Calculated properties

We ran ωB97M-V without VV10//ωB97X-D3(BJ) on gaseous Te(NH2)(NEt2) (name: amido(diethylamido)tellurium) (remark: not checked against measurements) and found that its orientationally averaged static electronic polarizability is 16.1 Å^3. We ran ωB97M-V without VV10//ωB97X-D3(BJ) on gaseous Sb(SiMe3)Cl2 (name: dichloro(trimethylsilyl)antimony) (remark: not checked against measurements) and found that its orientationally averaged static electronic polarizability is 20.2 Å^3. When gaseous MoCl5(py) (name: pentachloro(pyridine)molybdenum) is calculated with ωB97M-V without VV10//ωB97X-D3(BJ) (remark: not checked against measurements), the orientationally averaged static electronic polarizability is 28.3 Å^3. We ran ωB97M-V without VV10//ωB97X-D3(BJ) on gaseous Cr(CO)5(OH2) (name: aquapentacarbonylchromium) (remark: not checked against measurements) and found that its orientationally averaged static electronic polarizability is 17.7 Å^3. When gaseous ScCl3(NMe3) (name: trichloro(trimethylamine)scandium) is calculated with ωB97M-V without VV10//ωB97X-D3(BJ) (remark: not checked against measurements), the orientationally averaged static electronic polarizability is 17.9 Å^3. When gaseous Mn(CF3)(CO)5 (name: pentacarbonyl(trifluoromethyl)manganese) is calculated with ωB97M-V without VV10//ωB97X-D3(BJ) (remark: not checked against measurements), the orientationally averaged static electronic polarizability is 17.0 Å^3. We ran ωB97M-V without VV10//ωB97X-D3(BJ) on gaseous NiH(dmamp) (name: (1-dimethylamino-2-methyl-2-propoxo)hydridonickel) (remark: not checked against measurements) and found that its orientationally averaged static electronic polarizability is 17.1 Å^3.